Computed values

Calculations on a pair made of substitutional indium and substitutional sulfur (In_{Ge}–S_{Ge}) in diamond-cubic germanium (energetically preferred configuration in each charge state) with HSE06 yield a relaxation volume in charge state +1 with the Fermi level at the valence band maximum of 11.1 Å³, a trace of the relaxation volume tensor for q = +1, EF at the CBM of 19.2 Å³, a dE_f/dε_∥ ((001) biaxial strain, tension positive, charge state +1, EF = E_VBM) of -65 meV/%, a strain derivative of the defect formation energy for uniaxial stress along [110] (tensile strain positive), charge state +1, EF at the VBM, minimum over defect orientations of -36 meV/% and an upper limit over orientations of the formation energy vs. tensile strain slope, uniaxial stress along [110], charge +1, Fermi energy at the valence band edge of -28 meV/%.
With DLPNO-CCSD(T)/CBS//B3LYP-D4 plus ωB97M-V/SMD solvation, we obtain for the aqueous cleavage of the Si-Si bond of SiH3-SiH3 (a cluster model of silicon) by F⁻ (4 further explicit waters, etchant at 1 mol/L, associative path) (remark: this method missed its lab check) a ΔG(separated reactants → product complex) at 25 °C of -33.6 kJ mol⁻¹.
With PBEsol on rescaled r2SCAN geometries, we obtain for a free-standing 0.75 nm diameter [10-10] nanowire of Pt₂Al₃ (P3̄m1) (periodic Al₁₂Pt₈ cell of 20 atoms, current parallel to the wire, at 300 K) (remark: not checked against measurements; partly reconstructed from the ideal cut; a lower structure may have been missed; gapped, so only thermal carriers conduct and the value is very unsure) a ballistic conductance of 0.457 G₀, a ballistic conductance per unit area of 0.0812 ×10¹⁵ S/m², a ballistic conductance per area normalized to the bulk value of 0.167 and a conductivity ratio σ/σ_bulk assuming equal, constant relaxation times of 0.0284.
With rev-vdW-DF2, we obtain for the elementary step NH₃* + I* → NH₂* + HI* on W(110) (remark: a lower path, on which other bonds change too, may exist) a dTS(N-H), breaking bond of 2.22 Å, a TS H···I distance (bond formation) of 1.74 Å, a magnitude of the imaginary vibrational wavenumber at the saddle point, slab kept rigid of 318 cm-1, a net Bader charge of the adsorbate at the transition state of -0.46 e and a ZPE difference between transition state and initial state of -0.21 eV.
Calculations on an extra F atom in amorphous Ta4N (in one cell, at the highest saddle of the easiest endless path, with nearby atoms Ta 2.11, Ta 2.15, Ta 2.25, Ta 2.34 Å away) with r2SCAN (remark: a learned potential made the glass) yield a Bader effective charge of F of -0.86 e, an approximate partial volume of F of 8.3 Å³ and a maximum atomic displacement in the host (occurring for Ta) of 0.46 Å.
With vdW-DF2, we obtain for NH₂ adsorption on the pristine WC(0001) slab with W termination (molecularly adsorbed at 1.14 per nm²) (remark: at best metastable, as a reacted form is lower in r2SCAN+rVV10) a shortest bond length between an N atom of the adsorbate and an W atom of the surface of 2.24 Å.
Calculations on the gas-phase dissociation NbCl5(SMe2) → NbCl4(SMe2) + Cl with PBE0-D3(BJ)//ωB97X-D3(BJ) (remark: not checked against measurements) yield a bond dissociation energy at 0 K of 2.85 eV.
Calculations on rhodium on the molybdenum site (Rh_{Mo}) in 2H-molybdenum disulphide (P6₃/mmc) with HSE06 yield a zero-phonon line for electron capture in charge state 0 of 0.68 eV, a classical nonradiative multiphonon (NMP) barrier for electron capture in charge state 0 of 0.55 eV and a vertical emission energy for radiative electron capture by the 0 state of 0.55 eV.
Calculations on an O atom (neighbours In at 2.06 Å (which has 5 O), Zn at 2.13 Å (5 O), In at 2.15 Å (6 O), In at 2.29 Å (7 O)) in amorphous oxide with a metal composition of In:Ga:Zn = 4:1:1 (melt-quench model no. 7, without defects) with r2SCAN (remark: not checked against measurements; a learned potential made the glass) yield an initial-state ΔBE(O 1s) vs. the O mean in the defect-free film of -0.26 eV.
With optB88-vdW//rev-vdW-DF2, we obtain for the reaction Mo((CH3)3CN)2(N(CH3)2)2* → Mo((CH3)3CN)2(CH3NCH2)(N(CH3)2)* + H* on Si-terminated tetragonal MoSi2(112) precovered with 1.8 (CH3)3CN per nm² (1.65 nm² cell) (remark: the same calculation in rev-vdW-DF2 missed its lab check on clean surfaces' barriers; the surface itself rearranges; the barrier may be far too high, as the path may not begin at the reactant's lowest pose; only an estimate, as no saddle converged) a forward activation barrier from the adsorbed reactant of 0.89 eV.
With ωB97M-V//ωB97X-D3(BJ), we obtain for the gas-phase abstraction Ru(CH3)Cp(CO)2 + NH2 → Ru(CH2)Cp(CO)2 + NH3 a transmission coefficient κ (Eckart tunneling, highest TS, 100 °C) of 4.9, a transmission coefficient κ (Eckart tunneling, highest TS, 200 °C) of 2.8, a transmission coefficient κ (Eckart tunneling, highest TS, 300 °C) of 2 and a transmission coefficient κ (Eckart tunneling, highest TS, 400 °C) of 1.7.
Calculations on Si₃H₈/CoSi₂(111) (Si-terminated) with 4.0 Cp/nm² preadsorbed (cell cross-section 1.49 nm^2) with rev-vdW-DF2 (remark: this method missed its lab check on clean surfaces; the layer has a lower arrangement that the search missed) yield an adsorption energy, with more negative values meaning stronger binding of -0.60 eV.
With PBE0-D3(BJ) on r2SCAN+rVV10 geometries, we obtain for the reaction Si-O + HCl → Si-Cl + H-O of one molecule with one Si-O bond in low-density amorphous SiO₂ network (for one representative 1.62 Å Si–O bond, attacked Si coordinated by 4 O, leaving O by 2 Si, Si–O–Si angle 129°) (remark: the glass is a bond-switching model) a theoretical Eg(Γ) before the molecule arrives of 8.21 eV, a theoretical Eg (supercell, Γ, pre-reaction complex) of 7.83 eV, a theoretical electronic gap of the cell at k = 0 in the transition state (TS) of 6.65 eV and a theoretical cell bandgap at the Γ point after the reaction of 7.90 eV.
Calculations on the gas-phase protolysis SnH3(CH3) + H2 → SnH4 + CH4 with r2SCAN-D4//ωB97X-D3(BJ) yield an enthalpy of reaction at 298 K of -35.1 kJ mol⁻¹.
Calculations on CHC(O)CHC(O)O adsorbed on Pt(111) with rev-vdW-DF2 (remark: this method missed its lab check) yield a formation energy referenced to gas-phase CH₄, H₂O and H₂ of 6.43 eV.
Calculations on the reaction Sc(acac)3* → Sc(CH3C(O)CHC(CH2)O)(acac)2* + H* on Al/Sc-terminated Al3Sc(111) precovered with 6.9 H per nm² (2.03 nm² cell, acac: acetylacetonate) with harmonic transition-state theory on optB88-vdW//rev-vdW-DF2 (remark: the same calculation in rev-vdW-DF2 missed its lab check on clean surfaces' barriers; the search may have missed a lower arrangement of the layer; any barrier to entering the layer is left out; may be too fast, as any rise to the separated fragments isn't counted) yield a log10 γ (reaction probability per gas-phase collision with the surface, no blocking by the layer, 300 °C) of 0.0.
Calculations on the reaction H2O(g) → O(surface) + H2(g) on diamond(111), with one H on each top C atom, after adsorbing 18.3 O per nm² (0.88 nm^2 surface supercell) with RPA@PBEsol//r2SCAN+rVV10 (remark: r2SCAN+rVV10 missed its lab check on metals) yield a mean reaction energy between zero coverage and this coverage of 1.08 eV.
Calculations on migration of the Sn_{Zn}–V_{Zn} pair in zinc-blende ZnS (F4̄3m) (path: the lowest for long-range travel, charge 0) with HSE06 (remark: a rival form or path lies close; not checked against measurements) yield a ΔP_min, lowest principal value of the transition-state elastic dipole tensor less the orientational average of the ground-state one (P > 0 for expansion) of -1.2 eV, a ΔP2 (ΔP1 ≤ ΔP2 ≤ ΔP3), principal values of the saddle-point elastic dipole minus the orientation-averaged ground-state dipole, positive = expansive of 3.1 eV and a ΔP_max, largest principal elastic dipole of the transition state after subtracting the orientation-averaged ground-state dipole (positive for dilatation of the crystal) of 5.0 eV.
With r2SCAN+rVV10, we obtain for the reaction O-H* + B(OiPr)3 → O-B(OiPr)2* + iPrOH (first ligand exchange) on hydroxylated α-phase Al₂O₃(0001) at 15.3 bridging OH per nm² (slab area 1.37 nm² per cell) (remark: this method missed its lab check on barriers; a higher saddle may lie on the way; a lower path may exist) an E(TS) − E(adsorbed reactants) of 1.42 eV, a transition state energy ETS referenced to the non-interacting reactants of 0.43 eV, a reverse energy barrier from the product state before desorption of 1.31 eV and an overall energy barrier including desorption (largest rise from any state to a subsequent one) of 1.42 eV.
Calculations on the nitrogen-vacancy–hydrogen complex near the interface of Si₃N₄-capped polar GaN (distance from interface 2 6.0 Å, within GaN, (0001̄) N-face in contact with Si₃N₄) with HISS (remark: one site in one model; the passivant doesn't stay bonded at the defect; not checked against measurements) yield a passivation reaction energy Er (products minus reactants) using H₂ molecules as the reference, with the Fermi level halfway between the GaN band edges of 0.15 eV.
With HSE06, we obtain for a pair made of nitrogen on the oxygen site and zinc on the indium site (N_{O}–Zn_{In}) in bixbyite indium(III) oxide (charge -1, spin 1/2, on the In site with 6 O at a mean 2.19 Å, about C1 symmetry, nucleus: In with 5 O at 2.15 to 2.28 Å and 1 N at 2.16 Å, 2.16 Å from the atom with the most spin) an indium-115 quadrupole coupling constant eQV_zz/h of -122 MHz, an asymmetry parameter η of 0.65, a Voronoi atomic spin population ρ of -0.005 electrons, a PAW-sphere s spin population of the atom of -0.007 electrons, a p contribution to the site's PAW-sphere spin magnetisation of -0.006 electrons and a d-orbital spin population in the atom's PAW sphere of 0.002 electrons.
Calculations on a 5-layer stack of InSe in AbbA BccB AbbA BccB CaaC stacking (sites lettered from the bottom, anions in capitals) with r2SCAN+rVV10 yield an a (fixed at the monolayer value) of 4.005 Å.
Calculations on wurtzite-type GaN with gadolinium substituted on 33.3% of the cation sites (film orientation (0001), biaxial strain 0%, one Ga₃₂Gd₁₆N₄₈ SQS, switching path: uniform, via layered hexagonal) with r2SCAN+rVV10 (remark: 4f levels left out) yield a volume per cation site (TS) of 26.74 Å³, an axial ratio c/a of the saddle-point configuration of 1.565 and a theoretical bandgap energy (at the transition state) of 1.61 eV.
With LAK ΔSCF on r2SCAN geometries, we obtain for the nearest metal to an H on metal at an O vacancy holding two H (charge +2) in amorphous oxide with a metal composition of In:Ga:Zn = 2:1:3 (remark: not checked against measurements; a learned potential made the glass; without the cell's charged background, about 0.2 eV higher per unit of positive charge; some sites include a lasting rearrangement of the glass) an average In 3d binding energy shift for 4 sites occupied by In, with respect to the In average in the defect-free film of 0.26 eV, a lower end of the range of In 3d binding-energy shifts ΔEb at 4 In sites (zero at the In mean of the film without defects) of 0.13 eV and an In 3d binding energy minus its mean over In atoms in the defect-free film, highest of 4 sites where the atom in question is In of 0.41 eV.
With r2SCAN, we obtain for Zn diffusion along the Σ13 (31-40)[0001] symmetric tilt grain boundary in hcp Ru (remark: this method missed its lab check) an E(substitutional Zn) − E(most stable Zn state there) of 0.00 eV, an energy of the Zn_Ru–V_Ru pair relative to the most stable Zn state there of 1.17 eV and a relative stability of the Zn interstitial/interstitialcy (energy above the lowest-energy Zn state there) of 1.79 eV.
Calculations on the reaction Ti-O + H2S → Ti-SH + H-O of one molecule with one Ti-O bond in non-crystalline TiO₂ (at one 2.08 Å bond picked for a low transition state and for a low product, with the attacked Ti bonded to 5 O, and the leaving O to 2 Ti at an angle of 143° to the bond, at the transition state) with r2SCAN+rVV10 (remark: a learned potential made the glass; other bonds change too; the attacked bond doesn't fully break) yield a Bader effective charge of the Ti being attacked of 2.29 e, a Bader charge of the leaving oxygen of -1.10 e, a Bader charge on the S atom of the molecule of -0.40 e and a Bader effective charge of the H atom that undergoes transfer of 0.35 e.
With r2SCAN+rVV10, we obtain for CHF₃ adsorption on the pristine TiN(111) slab with Ti termination (molecularly adsorbed at 1.08 per nm²) (remark: this method missed its lab check; the slab's magnetism is unchecked; the slab's magnetism is probably much exaggerated) an Ead (negative values indicate attraction to the surface) of -0.26 eV.
Calculations on ZnSe:P (F-43m, N_P = 6.9×10²⁰ cm⁻³, 3.12% of Se sites) (periodic neutral impurities, r2SCAN lattice of the undoped host) with r2SCAN (remark: not checked against measurements) yield a spin-orbit correction to the Fermi level's depth below the valence band maximum of the undoped host with rigid bands at the same hole density of 0.086 eV.
With PBEsol on r2SCAN geometries, we obtain for interstitial Mo in amorphous SrTiO₃ (charge: +4, configurational average over supercells) (remark: not checked against measurements; a learned potential made the glass; a saddle is unconfirmed; a lower path may be missing) a diffusion barrier for 10 Å of travel starting at the global-minimum site of 4.83 eV.
With r2SCAN-D4/SMD//B3LYP-D4 with no outer waters, we obtain for the aqueous conversion of [Cu(C8H4O4)(H2O)5] (octahedral, doublet, ligand bound by 1 carboxyl O) to [Cu(C8H4O4)(H2O)3] (square pyramidal, doublet, ligand bound by 2 carboxyl O) (balanced by liquid water; ligand, in any protonation state: phthalate) (remark: not checked against measurements) a ΔG°(25 °C) of -11.7 kJ mol⁻¹.
With r2SCAN+rVV10 with HSE06 band edges, we obtain for interstitial As in stibnite Sb2S3 (Pnma) (in the growth that favours it most, with chemical potentials relative to the elements of 0 eV for As) (remark: a lower state may be missing; an unsure finite-size correction; not checked against measurements) a charge-state +5 formation energy (EF at the VB maximum) of -1.70 eV.
With HSE06 on r2SCAN geometries, we obtain for an In atom (bonded to 6 O at 2.07 to 2.39 Å) (the higher in coupling of 2 such) in amorphous oxide of In and Zn in the atomic ratio 5:1 (melt-quench model no. 3, without defects) (remark: such values missed their lab check, which had only other elements; a learned potential made the glass; the sign means little, as η is near 1) a C_Q (e²qQ/h) of ¹¹⁵In of -95 MHz.